formula; functional; remark; result
Re impurity in Mo at T = 600 K; r2SCAN; -; "grain-boundary segregation free energy ΔG_seg -0.340 eV; lowest site segregation energy ΔE_seg -0.517 eV; ΔV per solute atom -0.929 Å3"
a-Al2O3 with a Pt3Cu metal gate; r2SCAN; "a learned potential made the glass; this method failed a lab check: effective work function on HfO₂"; gate electrode EWF 5.231 eV
Cu (001) in contact with SrHfO3 (001); r²SCAN+rVV10; this method failed a lab check: a work of adhesion's change between two substrates; "ideal work of separation (W_sep) 1.23 J m⁻²; W_adh (upper limit 2 × metal surface energy) 1.23 J m⁻²; wetting angle 113 °"
Pm-3m HoHg(110) on R-3m CdCN2(01-12); r²SCAN+rVV10 with HSE06 band edges; "this method failed a lab check: a barrier's change between two metals on one substrate; 4f levels left out"; "electron Schottky barrier 1.31 eV; hole Schottky barrier 2.29 eV"
film of a-Ti0.6Be0.4O1.6 on GaN; r²SCAN with hybrid band edges; "a learned potential made the glass; this method failed a lab check: barrier for electrons"; electron barrier height 0.802 eV
largely disordered Mo3Y on amorphous HfO2 with 7 O/nm² between them; r2SCAN; "a learned potential made the glass; this method failed its lab check"; gate electrode EWF 3.554 eV
face-centered cubic Pd (111)/tetragonal TiAl (101); r²SCAN+rVV10; -; "separation work 5.44 J m⁻²; shortest interatomic distance across the interface 2.56 angstrom; ΔΦ (Pd relative to TiAl) 0.86 eV"
Rh(001) on PbWO4(101) (scheelite structure); r²SCAN+rVV10 with HSE06 band edges; -; electron Schottky barrier 2.21 eV
P63/mmc BaAgP(0001) on R-3c Ga2O3(0001); r²SCAN+rVV10; -; "separation work 1.28 J m⁻²; shortest interatomic distance across the interface 2.36 angstrom; interfacial dipole energy -1.42 eV"
Fm-3m LiBr(100) on P63/mmc YCuO2(10-10); r²SCAN+rVV10; -; "separation work 0.57 J m⁻²; shortest interatomic distance across the interface 1.84 angstrom; interfacial dipole energy -0.05 eV"
film of a-Si0.9Y0.1O1.95 on Ge; r²SCAN with hybrid band edges; "a learned potential made the glass; this method failed its lab check"; "electron barrier height 4.234 eV; hole barrier height 4.007 eV"
rhombohedral B (11-20)/anti-K2NiF4-type Ca4P2O (101); r²SCAN+rVV10; -; "separation work 2.08 J m⁻²; shortest interatomic distance across the interface 1.99 angstrom; interfacial dipole energy 2.15 eV"
Ag (111) in contact with LaPO4 (001); r²SCAN+rVV10; -; interface distance d_int 2.15 angstrom
Ni3Sn4 on β-Ga2O3(100); r2SCAN; -; interface energy 1.28 J m⁻²
P4/mmm PdHg(101) on Fm-3m HfO2(111); r²SCAN+rVV10; -; "shortest interatomic distance across the interface 2.47 angstrom; interfacial dipole energy 0.57 eV"
trigonal Ni2In3 (0001)/hexagonal WSe2 (0001); r²SCAN+rVV10; this method failed a lab check: work of separation; separation work 0.43 J m⁻²